Simulation summary

Q: What does r²SCAN give for substitutional Sn at the Al site of the Σ5 (310)[001] symmetric tilt grain boundary in CsCl-type NiAl (most favorable segregation site, 1 solute per 0.78 nm²)?
A: The distance between the tin solute and its closest nickel neighbor is 2.66 Å, the distance between the tin solute and its closest aluminum neighbor is 2.92 Å and the V_Vor(Sn solute) is 14.8 Å^3.